DFT results

MgAl₂SiN₄ (Pc, #7) | DFT-r2SCAN | donor level depth EC − ED (hydrogenic model): 81.5 meV | effective donor Bohr radius aD: 10.8 Å | ε_static (point-charge screening): 8.2
Bi₇Ta₃O₁₈ (C2/m, #12), Bi-site Hg (Hg_Bi) | the study of a defect (r2SCAN, against HSE06's band edges) | mid-gap defect formation energy in the most favourable chemical-potential limit: 0.01 eV
(011)-oriented Y₃Pt₂Ga₉ surface (Immm, #71) | DFT-r2SCAN | E_vac − EF: 4.01 eV
(10-11)-oriented Zr₄GaC₂ surface (P6₃/mmc, #194) | r2SCAN+rVV10 | E_vac − EF: 3.40 eV
monoclinic GeAs (C2/m) | optB86b-vdW | formation energy: -0.04 eV/atom
CuMgO2 (Cmme) | DFT-r2SCAN | shear modulus G: 90 GPa | E: 227 GPa
MnRh₆Zn₅ (Cmmm, #65) | DFT-r2SCAN | rms Fermi velocity: 3.53 10⁵ m/s | intraband plasma frequency for a-axis polarisation: 4.14 eV | unscreened plasma frequency along b: 3.22 eV | ωp,c: 3.34 eV
Y₃AlO₆ (Cmc2₁, #36) | G0W0 from r2SCAN (with r2SCAN's spin-orbit coupling added) | calculated direct QP gap (G₀W₀+SOC): 6.88 eV | calculated offset of the smallest direct gap above the band gap in G0W0 with SOC: 0.14 eV
(001)-oriented FePd₆Au surface (P4/mmm, #123) | DFT-r2SCAN | surface energy: 1.49 J/m²
TaV3C (Pnma), (103) surface | DFT-r2SCAN | surface energy: 3.08 J/m²
BaCoSi2 (Cmcm) | DFT-r2SCAN | D_calc: 5.01 g/cm3 | decomposition energy (negative if stable): 295 meV per atom | cohesive energy of the solid: 4.24 eV/atom | Fermi-level density of states: 0.45 per eV per atom
VSi₁₅N₃₂ (R-3, #148) | DFT-r2SCAN | bulk modulus: 344 GPa